crystal & symmetry & case & theory & remark & result \\
\hline
Rb$_3$K$_2$LiBi$_2$ & R$\bar{3}$m & - & DFT (r2SCAN) & - & formation enthalpy -0.52 eV/atom \\
VNi$_2$Si$_3$ & Ibam & - & DFT (LDA) & doubtful: it includes the strain energy of another functional's geometry & formation enthalpy -0.33 eV/atom \\
In3Al2P5 & P4/mmm & - & GFN1-xTB (tight binding) & without LO-TO splitting & ω$_{max}$(Γ) 471 cm⁻¹ \\
Ti$_3$SnO & Pm$\bar{3}$m & - & AM05 & - & density of states N(E) averaged over approximately E$_F$ ± 0.2 eV 1.349 states/eV per atom; spin polarization around the Fermi energy 4.72 %; largest single-site spin moment (m$_{max}$) 0.462 Bohr magnetons \\
Ba$_2$VInAl$_2$S$_8$ & P$\bar{4}$2m & - & r2SCAN+rVV10 & - & formation enthalpy -1.61 eV/atom \\
SnSi$_3$C$_2$Ge$_2$ & Cm & under 1.5 GPa & DFT (r2SCAN) & - & distance from germanium to the furthest atom in its first coordination sphere 2.769 Å; ΔV/V -1.479 % \\
Be$_2$Cd$_3$SSe$_4$ & I$\bar{4}$m2 & - & GW (G0W0 from PBEsol) & - & calculated smallest direct gap 1.815 eV \\
PtPd2Au & P4/mmm & +3% biaxial strain in the (001) plane, other dimensions held & DFT (r2SCAN) & - & mean nearest-neighbour (NN) spacing 2.821 Å; minimum first-shell coordination distance d$_{min}$ of Pd 2.797 Å; distance from palladium to the furthest atom in its first coordination sphere 2.894 Å \\
BeMg3S2Te2 & R3m & - & DFT-PBEsol & - & frequency of the lowest Γ-point optical mode (negative values denote imaginary frequencies) 29.39 cm⁻¹; average high-frequency dielectric constant 5.420; long-wavelength index of refraction (isotropic average) 2.328 \\
Hf$_2$ZrN$_2$ & R3m & under 10 GPa & DFT (LDA) & - & reflectivity R(λ = 589 nm) 54.13 %; index of refraction n for 589 nm light 2.810; extinction coefficient at 589 nm 3.161; index of refraction n for 193 nm light 2.333; extinction coefficient at 193 nm 2.042 \\
SrHfP$_2$O$_8$ & P$\bar{3}$m1 & - & DFT-PBEsol & - & direction-averaged hole mass m$_h$ (harmonic mean) 2.123 mₑ \\
NiAg & Pmma & - & DFT-PBEsol & - & frequency of the lowest Γ-point optical mode (negative values denote imaginary frequencies) 82.31 cm⁻¹; reflectivity R(λ = 589 nm) 54.89 %; index of refraction n for 589 nm light 2.506; extinction coefficient at 589 nm 3.151; index of refraction n for 193 nm light 1.125; extinction coefficient at 193 nm 1.309 \\